Crystal; Symmetry; Case; Functional; Remark; Result; expt.
Te5Se; C2; Sb substitutional on Se, 1 in 6; SevenNet-l3i5+D3(BJ) (machine-learned potential); -; substitution energy E_sub -0.10 eV; -
β-silicon nitride; P6_3/m; Ce substitutional on Si, 1 in 12; PBE; -; "theoretical widest band gap in the vicinity of the Fermi level 1.127 eV; theoretical energy gap between occupied and unoccupied states 1.127 eV"; undoped Si3N4 (amorphous): band gap 5.0 eV (stoichiometric)
MoPI; P6_3mc; Se substitutional on I, 1 in 8; r²SCAN+rVV10; -; substitution energy E_sub -1.30 eV; -
NiPtFe; P3m1; -; EAM (force field); -; bulk elastic modulus 170 GPa; -
spinel CdFe2O4; Fd-3m; -; PBE; -; mean atomic volume 12.2 Å^3/atom; -
Bi2Sb2Se3Te3; Cm; -; PBE; -; shortest interatomic distance 2.734 angstrom; -
cadmium sulphide; Imm2; Mn substitutional on Cd, under -1% of biaxial strain in the (110) plane, 1 in 16; SevenNet-l3i5 (machine-learned potential); -; substitution energy E_sub -0.02 eV; -
diplatinum silicide; P-62m; (10-10) surface plane, 11.2 Å film; PBEsol; doubtful: the cells may differ in a second way, such as a distortion that only some of them made, so their differences needn't come from the stated change; surface energy 1.75 J m-2; -
LuMg4RbSb4; P2/m; -; SevenNet-l3i5 (machine-learned potential); -; mean atomic volume 30.0 Å^3/atom; -
Ti; Im-3m; -; PBE; -; average DOS within approximately ±0.4 eV of the Fermi level 2.169 states/eV per atom; -
Hf2Si3GeN8; Cm; -; PBEsol; -; "average distance from Ge to its 3 nearest neighbors 1.978 angstrom; average distance from Si to its 3 nearest neighbors 1.828 angstrom"; -
beta-HGaO2; Pmn2_1; Sn substitutional on Ga, 1 in 8; PBEsol; -; substitution energy E_sub 2.56 eV; -
ordered Sn0.5Ge0.5Bi2Te4; P-1; Br substitutional on Te (site 2 of 4), 1 in 16; r²SCAN+rVV10; -; "unit-cell edge length a 4.412 angstrom; b-axis lattice constant 7.578 angstrom; unit-cell edge length c 14.20 angstrom; average nearest-neighbor distance at the 3-coordinate dopant site 3.097 angstrom; ΔV/V (per-atom volumes) -0.070 %"; -
Si4C3Ge; P-43m; neutral Ge vacancy, 64-atom cell, from the pure elements; AM05; doubtful: it includes the strain energy of another functional's geometry; formation energy E_f 0.45 eV; -
magnesium antimonide; P-3m1; neutral interstitial F atom, 30-atom cell; AM05; doubtful; "total magnetic moment per cell 0.435 μ_B; maximum atom-resolved spin moment 0.083 μ_B"; -
WC-type chromium monocarbide; -; (11-20) surface plane, 4.0 Å film; optB88-vdW; doubtful; average DOS within approximately ±0.2 eV of the Fermi level 0.853 states/eV per atom; -
TiZrHf5N7; R3m; -; LDA; -; average DOS within approximately ±0.4 eV of the Fermi level 0.323 states/eV per atom; -
NiRu; P4/mmm; (110) surface plane, 16.5 Å film; PBEsol; -; average DOS within approximately ±0.2 eV of the Fermi level 1.523 states/eV per atom; -
Ga2AlIn3P4As2; Cm; -; PBE+D3(BJ); doubtful: it includes the strain energy of another functional's geometry; ΔHf -0.30 eV/atom; -
fluorite-type Ga2Au; -; (110) surface plane, 8.8 Å film; PET-OMat-S (machine-learned potential); -; surface energy 0.64 J m-2; -
zinc-blende Sn0.5Ge0.5; -; As substitutional on Ge, 25% As; PBE; doubtful; average DOS within approximately ±0.4 eV of the Fermi level 0.271 states/eV per atom; -
SrAu5; P6/mmm; neutral Sr vacancy, 54-atom cell; r2SCAN; -; average DOS within approximately ±0.4 eV of the Fermi level 0.311 states/eV per atom; -
NiTiGe2; Pmn2_1; (100) surface plane, 3.9 Å film; SevenNet-0 (machine-learned potential); -; surface energy 1.02 J m-2; -
CaZrO3; P3m1; -; HSE06@PBE; -; theoretical minimum direct band gap 5.614 eV; -